Q: What does DFT (PBEsol) give for O12PbSnW2Zn2 (P-3)?
A: The volume is 11.6 Å³/atom.

Task: estimate the PET-OMat-S (machine-learned potential) result for AgCu4S4 (P-3m1).
Answer: bulk modulus 80 GPa

Q: What does PET-OMat-S (machine-learned potential) give for FK3Se (Pm-3m) (cell parameters taken from K3TeF)?
A: The longitudinal speed of sound in a polycrystal is 3.490 km/s, the transverse speed of sound in a polycrystal is 2.100 km/s and the elastic Debye temperature is 221.9 K.

Q: What does PBEsol+DMFT give for MnS2 (Fmm2)?
A: The largest lasting moment of a d shell in the paramagnet is 2.801 μB and the largest instantaneous moment of a d shell is 3.127 μB.

Q: What does BEEF-vdW give for gamma′-AlNi3 (Pm-3m)?
A: The volume is 11.5 Å³/atom.

Task: estimate the HISS result for YFe2C2 (I4/mmm).
Answer: volume 11.0 Å³/atom

Task: estimate the MS-B86bl result for BaCd6Zn (P4/mmm) (+2% isotropic strain within the (110) plane).
Answer: calculated band gap 0.00 eV

Task: estimate the PET-OMAD-S (machine-learned potential) result for B2BaNa2O6Sr (Cm) (+1% isotropic strain within the (100) plane).
Answer: energy relative to the unstrained cell 0.956 meV/atom and mean in-plane stress, positive in tension 1.221 GPa

Q: What does DFT (PBEsol) give for CuPtRuTi (Pmmm) (pressure: 6 GPa)?
A: The density of states within about 0.2 eV of the Fermi level is 0.918 states/eV per atom and the mean Fermi velocity is 2.667 10⁵ m/s.

Task: estimate the HSE06 hybrid DFT result for Se2Ti (P4_2/mnm) (remark: doubtful: it includes the strain energy of another functional's geometry).
Answer: energy of formation -1.11 eV/atom

Task: estimate the r2SCAN meta-GGA result for a sheet of ZnI2.
Answer: ionization energy 6.43 eV

Task: estimate the DFT (PBEsol) result for CoFe14Mn (Cmmm).
Answer: net moment 2.06 μB/atom

Q: What does SCAN give for hexagonal CW?
A: The energy of formation is -0.11 eV/atom.
Measurements on it find a formation enthalpy of -41 kJ/mol (simple hexagonal metal sublattice, 298 K).

Task: estimate the DFT (PBEsol) result for WFeB2 (Pnma) (+2% uniaxial strain along [001], other dimensions held).
Answer: density of states within about 0.4 eV of the Fermi level 0.495 states/eV per atom, energy relative to the unstrained cell 4.761 meV/atom and uniaxial stress, positive in tension 8.282 GPa

Q: What does r2SCAN meta-GGA give for PbCd3Te4 (R3m)?
A: The hole mass (harmonic mean over directions) is 0.604 m_e.

Task: estimate the DFT (PBEsol) result for Al3PdY4 (Pmm2).
Answer: density of states within about 0.2 eV of the Fermi level 0.880 states/eV per atom

Task: estimate the HSE06 hybrid DFT result for CoCuY2 (P4/mmm) (remark: not the ground state; doubtful).
Answer: energy of formation -0.31 eV/atom

Q: What does MACE-MPA-0 (machine-learned potential) give for Ag7Cu3 (C2/m)?
A: The lowest optical phonon at the zone centre (negative if imaginary) is 40.55 cm⁻¹.

Q: What does WC give for Cs2I6NaV (P-3m1)?
A: The net moment is 0.20 μB/atom.

Q: What does DFT (PBEsol) give for CdO4SnZn2 (Imm2)?
A: The mean electron mass is 0.60 m_e.

Task: estimate the HSE06 hybrid DFT result for Hg4Pb3Se2Te5 (R3m).
Answer: calculated smallest direct gap 0.651 eV

Task: estimate the DFT-LDA result for FeIr4SnZn2 (P4/mmm).
Answer: orbital moment of the most magnetic element 0.080 μB, Poisson's ratio (Hill average) 0.338, longitudinal speed of sound in a polycrystal 4.855 km/s, transverse speed of sound in a polycrystal 2.401 km/s and elastic Debye temperature 334.3 K

Q: What does r2SCAN meta-GGA give for TiMo2 (Fd-3m) (on the lattice of ZrMo2)?
A: The density of states within about 0.2 eV of the Fermi level is 0.555 states/eV per atom.

Q: What does r2SCAN meta-GGA give for Au2Nb3 (I4/mmm) (+3% axial strain along [001] at fixed cross-section)?
A: The mean distance to the nearest neighbour is 2.864 Å, the shortest distance from Au to its first shell of neighbours is 2.864 Å and the longest distance from Au to its first shell of neighbours is 3.400 Å.